DFT results

With DFT (r2SCAN), we obtain for a free-standing (110) nanofilm (thickness 1.13 nm) of cobalt disilicide (space group Fm-3m, cubic) (thickness: 6 atomic layers, adsorbate: Cl (ordered, top side only), coverage: 5 atoms/nm²) a N(EF) per atom of the conductor of 0.341 states/(eV atom).

With r2SCAN on PBEsol geometries, we obtain for randomly placed Ge atoms on Mo sites in Mo (space group Im-3m) (6.0 per 100 lattice sites) a DOS at EF of 0.53 states/(eV atom).

With LDA on PBEsol geometries, we obtain for random substitution of tantalum by magnesium in tantalum (space group Im-3m, cubic) (c = 6.0/100 per lattice site) a DOS at EF of 1.1 states/(eV atom).

Calculations on antisite disorder in Ru2Al3 (space group I4/mmm) (long-range order parameter 0.50, where 1 is ordered and 0 random, begun with parallel moments) with r2SCAN on PBEsol geometries (remark: a cell changed shape, which a film might not allow; this functional tends to overestimate metals' moments; relaxed without spin) yield a DOS at EF of 0.45 states/(eV atom) and an E − E_perfect per atom of 0.296 eV/atom.

Calculations on random substitution of zirconium by silicon in zirconium nitride (space group Fm-3m, cubic) (Zr-site fraction 12%, overall site fraction 5.8/100) with DFT-PBEsol yield a DOS at EF of 0.32 states/(eV atom).

With RPBE on rescaled r2SCAN geometries, we obtain for a free-standing (001) nanofilm (thickness 2.98 nm) of titanium disilicide (space group Fddd, orthorhombic) (a < b < c setting, 14 atomic planes, ordered N adatoms on the top face, coverage 5.1 nm⁻²) (remark: functionals differ widely on its moments) a N(EF) per atom of the conductor of 0.469 states/(eV atom).